With r²SCAN+rVV10, we obtain for C10H14N2O5 [P1] a distance to the next valence band of 0.04 eV.
With r²SCAN+rVV10, we obtain for C₁₆H₁₇N₃O₂ [P-1] a distance to the next valence band of 0.03 eV.
Calculations on C₁₁H₁₀BrNO₂ [P2₁] with r²SCAN+rVV10 yield a distance to the next valence band of 0.00 eV.
With r²SCAN+rVV10, we obtain for (NH₃)₂·H₂O [P2₁/c] a distance to the next valence band of 0.00 eV.
With r²SCAN+rVV10, we obtain for AlPo [P63/mmc] a distance to the next valence band of 0.78 eV.
With r²SCAN+rVV10, we obtain for RbAgB₂Br₈ [R-3] a distance to the next valence band of 0.07 eV.
With r²SCAN, we obtain for La₂B₈O₁₅ [P2/c] a distance to the next valence band of 0.13 eV.
Calculations on Ca₁₀VO₄(PO₄)₅F₂ [Pm] with r²SCAN yield a distance to the next valence band of 0.02 eV.
With r²SCAN+rVV10, we obtain for Zn₂GeBr₆ [C2/c] a distance to the next valence band of 0.10 eV.
Calculations on LiV2O6H [C2/c] with r²SCAN yield a distance to the next valence band of 0.00 eV.
With r²SCAN, we obtain for ordered Cd₀.₁₂₅Zn₀.₈₇₅Se [F-43m] a distance to the next valence band of 0.00 eV.
With r²SCAN, we obtain for Cd₃SeF₄ [Cc] a distance to the next valence band of 0.00 eV.
With r²SCAN+rVV10, we obtain for Ba₃LaInS₆ [R-3c] a distance to the next valence band of 0.00 eV.
Calculations on Na₄Sn₃F₁₀ [C2/c] with r²SCAN yield a distance to the next valence band of 0.13 eV.
Calculations on Sr₃W₂O₉ [R-3c] with r²SCAN yield a distance to the next valence band of 0.20 eV.
With r²SCAN, we obtain for PdP2O7 [P21/c] a distance to the next valence band of 0.09 eV.
Calculations on GeBr2F10 [P21/c] with r²SCAN+rVV10 yield a distance to the next valence band of 0.00 eV.
With r²SCAN+rVV10, we obtain for KThCl5 [C2/c] a distance to the next valence band of 0.00 eV.
With r²SCAN+rVV10, we obtain for FrHTe [Amm2] a distance to the next valence band of 0.18 eV.
With r²SCAN+rVV10, we obtain for C20H17F5N2O2 [P1] a distance to the next valence band of 0.22 eV.
With r²SCAN, we obtain for PdP₂O₆ [Pmna] a distance to the next valence band of 0.00 eV.
Calculations on MgTi2O5 [C2/c] with r²SCAN yield a distance to the next valence band of 0.00 eV.
With r²SCAN+rVV10, we obtain for Sb(N3)3 [P-1] a distance to the next valence band of 0.75 eV.
With r²SCAN+rVV10, we obtain for C₁₅H₁₁N₅O [P-1] a distance to the next valence band of 0.24 eV.
Calculations on Ba₃Pb₂(BO₃)₃Cl [C222₁] with r²SCAN yield a distance to the next valence band of 0.27 eV.
Calculations on C16H16 [P-4n2] with r²SCAN+rVV10 yield a distance to the next valence band of 0.00 eV.
With r²SCAN+rVV10, we obtain for Hf₂Sb₂S₇ [Imm2] a distance to the next valence band of 0.08 eV.
With r²SCAN, we obtain for ordered YGa₁.₅Al₁.₅B₄O₁₂ [P1] a distance to the next valence band of 0.01 eV.
Calculations on CsCuF6 [R-3m] with r²SCAN yield a distance to the next valence band of 0.00 eV.
With r²SCAN+rVV10, we obtain for Cs₂PbBr₂F₂ [I4/mmm] a distance to the next valence band of 0.80 eV.
With r²SCAN, we obtain for Li2HfS3 [C2/c] a distance to the next valence band of 0.06 eV.
Calculations on Sn₂O₃ [R-3] with r²SCAN+rVV10 yield a distance to the next valence band of 2.06 eV.